The La-Sc pair (LaHf–ScHf) in ferroelectric orthorhombic hafnium oxide was studied in HSE06 (remark: the host may rearrange around La_Hf–Sc_Hf(+2); the host may rearrange around La_Hf(+2); the host may rearrange around Sc_Hf(+1)), where its E_bind for Fermi level at the host's own trapped hole's level (energy cost of separating the pair) equals 0.82 eV.
The Ga-N pair (GaZr–NO) in monoclinic zirconia [P21/c, #14] was studied in PBE0 (remark: the host may rearrange around N_O(+3)), where its E_bind for Ga_Zr⁻ + N_O³⁺ → (Ga_Zr–N_O)²⁺ (energy cost of separating the pair) equals 2.78 eV.